First-principles data

compound  space group  system  theory  ΔEf [eV per atom]  measured
T1-Mo5Si3  -  with r2SCAN cell and atomic positions  RPA  -0.36  formation enthalpy = -310 kJ/mol (tetragonal, 298 K)
K2AgIn3Se6  C2/c  -  HSEsol  -0.88  -